Simulation summary

With LDA, we obtain for FeTa4P (P4/mcc, no. 124) a N(E) within ~0.4 eV of E_F of 0.855 states/eV per atom.
With HSE06, we obtain for Nb2TaHf3C6 (C2/m, no. 12) a N(E) within ~0.4 eV of E_F of 0.248 states/eV per atom.
Calculations on a neutral hydrogen interstitial defect (H_i) in NiScNO (Pmmm, no. 47) (32 atoms per supercell) with PBEsol yield a N(E) within ~0.4 eV of E_F of 0.336 states/eV per atom, a cell spin magnetic moment of 0.072 Bohr magnetons and a highest spin moment of any atom of 1.123 Bohr magnetons.
With r2SCAN-L, we obtain for a neutral molybdenum antisite on the tungsten site (Mo_W) (site 2 of 2) in Al12MoW2Ti (Pmm2, no. 25) (32 atoms per supercell) a N(E) within ~0.4 eV of E_F of 0.387 states/eV per atom.
With AM05, we obtain for MoSi2-type PdTi2 a N(E) within ~0.4 eV of E_F of 0.796 states/eV per atom.
Calculations on PdSrAs (P6_3/mmc, no. 194) with MGGAC (remark: doubtful) yield a N(E) within ~0.4 eV of E_F of 0.422 states/eV per atom.
With PBEsol, we obtain for a zinc atom occupying a gold lattice site (Zn_Au) (9-fold site) in Au3BaSi (I4mm, no. 107) (1-in-15 replacement) a N(E) within ~0.4 eV of E_F of 0.419 states/eV per atom.
With LDA, we obtain for a tantalum atom occupying a niobium lattice site (Ta_Nb) in FeNb3Zr2 (R-3m, no. 166) (1-in-12 replacement) a N(E) within ~0.4 eV of E_F of 0.932 states/eV per atom.
Calculations on a neutral oxygen vacancy (V_O) (4-fold site) in Ti4BaO6 (P4/mmm, no. 123) (33 atoms per supercell) with HSEsol yield a N(E) within ~0.4 eV of E_F of 0.341 states/eV per atom.
With r2SCAN+SOC, we obtain for Bi3Pd12Zr (P4/mmm, no. 123) (remark: doubtful: the average over energy may be far from the value at the Fermi level itself, and can even change the other way) a N(E) within ~0.4 eV of E_F of 0.494 states/eV per atom.
With r2SCAN, we obtain for Ti substituting for Zr (site 3 of 3) in Zr5Ru (P4/mmm) (1 in 20) a N(E) within ~0.4 eV of E_F of 1.079 states/eV per atom.
With HSEsol, we obtain for Mo12Sr2PS15 (R3, no. 146) a N(E) within ~0.4 eV of E_F of 0.353 states/eV per atom.
Calculations on a neutral zinc antisite on the copper site (Zn_Cu) (site 2 of 6) in ordered Mg0.75Zn0.25Cu2 (Cm, no. 8) (36 atoms per supercell) with PBEsol yield a N(E) within ~0.4 eV of E_F of 0.372 states/eV per atom.
Calculations on Ag3SnSe4 (Fmm2) with MS1 yield a N(E) within ~0.4 eV of E_F of 0.521 states/eV per atom.
Calculations on Sn substituting for Si (3-fold site) in ScRhNiSi3 (C2/m) (1 in 24) with r2SCAN yield a N(E) within ~0.4 eV of E_F of 0.350 states/eV per atom.
With r2SCAN+D3(BJ), we obtain for a tungsten atom occupying a molybdenum lattice site (W_Mo) in A15 Mo3Ge (W doping level: 8.33%) a N(E) within ~0.4 eV of E_F of 0.462 states/eV per atom.
Calculations on a bismuth atom occupying a silicon lattice site (Bi_Si) in gamma-Nb5Si3 (1-in-12 replacement) with HSE06 (remark: doubtful: the average over energy may be far from the value at the Fermi level itself, and can even change the other way) yield a N(E) within ~0.4 eV of E_F of 0.436 states/eV per atom.
With HSE03, we obtain for CuRhCoMo (I-4m2, no. 119) a N(E) within ~0.4 eV of E_F of 0.462 states/eV per atom, a G_H of 101.9 GPa, a polycrystalline Young's modulus (Hill) of 270.1 GPa, an E_mix (ref. MoRh2Cu and MoCo2Cu, both I4/mmm) of 13.33 meV atom⁻¹, a Poisson's ratio ν_H in the Hill approximation of 0.325 and a longitudinal acoustic velocity (polycrystalline average) of 6.091 km/s.
With PBEsol, we obtain for a palladium atom occupying a copper lattice site (Pd_Cu) (site 2 of 2) in Cu3Pt (I4/mmm, no. 139) (1-in-24 replacement) a N(E) within ~0.4 eV of E_F of 0.438 states/eV per atom.
Calculations on UCo2Si2 (Fmmm) with r2SCAN yield a N(E) within ~0.4 eV of E_F of 0.669 states/eV per atom, a spin polarization ratio near the Fermi energy of 17.01 % and a highest spin moment of any atom of 2.105 Bohr magnetons.
Calculations on a neutral lanthanum vacancy (V_La) (site 1 of 3) in Au4La3Sr (P4/mmm, no. 123) (32 atoms per supercell) with PBEsol yield a N(E) within ~0.4 eV of E_F of 0.797 states/eV per atom.
Calculations on Ni7Mo (Fm-3m, no. 225) with WC yield a N(E) within ~0.4 eV of E_F of 1.442 states/eV per atom, a spin polarization ratio near the Fermi energy of -12.09 % and a highest spin moment of any atom of 0.443 Bohr magnetons.
With optB88-vdW, we obtain for Pt2VSe4Te2 (C2/m, no. 12) a N(E) within ~0.4 eV of E_F of 0.529 states/eV per atom, a spin polarization ratio near the Fermi energy of 51.32 % and a highest spin moment of any atom of 1.792 Bohr magnetons.
Calculations on Ca substituting for Li in LiRuO3 (R-3c) (1 in 8) with r2SCAN-L (remark: doubtful: a missing or small moment may come from starting with too little spin, or none) yield a N(E) within ~0.4 eV of E_F of 0.651 states/eV per atom.